formula & space group & case & theory & remark & result \\
\hline
4H-SiC & P63mc & F on C's site, 4H polytype, charge +2, spin 1/2, on the quasi-cubic site of C, about Cs symmetry, nucleus: F with 2 Si at 1.87 to 1.90 Å, part of the defect, 2.5 Å from the atom with the most spin & r2SCAN on HSE06 geometries & this charge is never the stable one & local spin population from Voronoi analysis 0.119 electrons \\
interstitial B at the coincidence interface of tetragonal MoSi2(110) with β-Si3N4(0001) & - & most stable site, one solute atom per 0.53 nm², matched at 3:1 surface cells, rotated by 29.9°, Si3N4 strained by 3.1% and 2.8% & r2SCAN & an idealized interface, with no sites tried inside the Si3N4 & shortest B–N interatomic distance involving the solute 1.37 Å; Bader charge of the B solute 0.50 e; site volume of the B solute from Voronoi tessellation 11.5 Å³ \\
P42/nmc tetragonal ZrO$_2$, Pb on 9.38% of cation sites, compensating O vacancies on 4.69% of O sites & - & stress-free, one quasi-random Zr29Pb3O61 cell & r2SCAN & not checked against measurements; the tetragonal cell is distorted, and is tetragonal only on average & tr(ε$_∞$)/3 5.19 \\
2H-molybdenum(IV) selenide & P6$_3$/mmc & point defect La$_{\mathrm{Mo}}$ & DD-RSH-CAM & the carriers may be the host's own; not converged with the cell's size; less sure for a partly filled d or f shell; this method missed its lab check & (1-/0) level relative to the valence band maximum 0.41 eV; (1-/0) level's depth below the conduction band minimum 0.98 eV \\
B substituting for one Mo atom in the first layer of the Mo(110) surface & - & - & BEEF-vdW on rescaled rev-vdW-DF2 geometries & the same calculation in rev-vdW-DF2 missed its lab check on pure metals & energy change on replacing one molybdenum atom with boron drawn from gaseous BH$_3$ less 3/2 H$_2$, the removed atom going to solid molybdenum -0.31 eV; solute segregation energy (zero at the corresponding site 4.4 Å deep, negative where this site is more stable) -1.35 eV \\
reaction Al(C2H5)2(Cp)* → Al(C2H5)2* + (Cp)* on Al-terminated θ-CuAl2(001) & - & - & RPBE//rev-vdW-DF2 & this method puts whole depositions too far uphill & Δ$_r$E for separately adsorbed species -0.74 eV \\
amorphous Ga-Zn-O with Ga:Zn = 1:2 & - & Zn atom (neighbours O at 1.93, 1.97, 2.07 and 2.07 Å; nearest metal Ga at 2.87 Å; 1.84 Å from the defect) at an O vacancy (charge +1; the missing O was bonded to 2 Ga and 1 Zn; nearest metals Zn at 1.8 Å, Ga at 1.9 Å, Ga at 2.3 Å, Zn at 2.8 Å and Ga at 3.4 Å) & r2SCAN & not checked against measurements; a learned potential made the glass; it may ionize in a larger cell; the isotropic part lacks core polarization; this form is never the stable one in HSE06 & isotropic value of the ⁶⁷Zn hyperfine A tensor 37.1 MHz; smallest-magnitude principal value of the ⁶⁷Zn hyperfine tensor 34.0 MHz; ⁶⁷Zn HFC tensor principal value of intermediate magnitude 36.6 MHz; largest-magnitude principal value of the ⁶⁷Zn hyperfine tensor 40.7 MHz \\
bare TiN(100) surface & - & tricarbonyl(1,3-cyclohexadiene)ruthenium adsorbed on a full inhibitor layer of bis(dimethylamino)dimethylsilane (bound by SiMe2(NMe2)2 → SiC4H12N* + C2H6N*; 1.1 per nm²), less one molecule per cell,, 1.78 nm² cell & transition-state theory on optB88-vdW//r2SCAN+rVV10 & not checked against measurements; with estimated vibrations & k$_B$ T² d ln k$_{des}$/dT for molecular desorption at 250 °C 1.12 eV; log10 of the molecular desorption rate constant in s⁻¹ at 150 °C 5.8; log10 of the molecular desorption rate constant in s⁻¹ at 250 °C 8.4; log10 of the molecular desorption rate constant in s⁻¹ at 350 °C 10.1 \\
gaseous 1-isopropylcyclopentadiene (iPrCpH) & - & C atom (bonded to H and 2 C; C-C 1.35 to 1.46 Å; the lower in binding energy of 2 such), isolated molecule & r2SCAN+rVV10 & - & C-H bond distance 1.08 Å \\
Sn on Ga's site with added H near the interface of amorphous Al2O3 on amorphous InGaZnO4 & - & 0.6 Å into the amorphous InGaZnO4 from interface 1 & HISS & one site in one model; not checked against measurements & hydrogen binding energy (positive when bound, relative to the free atom) for E$_F$ at the top of the valence band of amorphous InGaZnO$_4$ 6.08 eV; binding energy of H relative to a free H atom (positive if bound), Fermi level at midgap of amorphous InGaZnO$_4$ 4.30 eV \\
the reaction SiH4* → SiH3* + H* on Si-terminated tetragonal MoSi2(112) precovered with 14.5 F per nm² & - & 1.24 nm² cell & rev-vdW-DF2 & the layer has a lower arrangement that the search missed; the barrier may be too high, as the path starts above the reactants' lowest state; the saddle has no imaginary mode on a rigid slab; the surface itself rearranges; the layer rearranges into a higher form than its reference, and a lower one may exist; may include a further rebuilding of the surface & TS Si···H distance (bond cleavage) 2.46 Å; net Bader charge on the adsorbate in the activated complex -0.01 e; ZPE difference between transition state and initial state 0.03 eV \\
RuCp2 adsorbed on bare Ru(0001) & - & coverage 0.99 per nm², intact & r2SCAN+rVV10 & partly dissociated, with a bond stretched by over 18%; at best metastable, as a reacted form is lower in r2SCAN+rVV10 & surface preparation energy (distortion to the adsorption geometry) 0.38 eV; E$_{def}$(adsorbate) 6.11 eV; interaction energy of the deformed adsorbate and surface -8.30 eV; nonlocal correlation contribution to the adsorption energy (dispersion) -1.20 eV \\